Computed values

crystal & system & theory & remark & ΔE_ads (negative means binding) [eV] \\
\hline
benzaldehyde adsorbed on TiN(111), with a full layer of NH in the places of the next N & molecular adsorption, coverage 1.08 nm⁻² & r2SCAN+rVV10 & not checked against measurements; an idealized termination & -0.73 \\
SiH2(NHtBu)2 adsorbed on bare Cu(111) & coverage 0.67 per nm², intact & r2SCAN+rVV10 & this method missed its lab check & -1.71 \\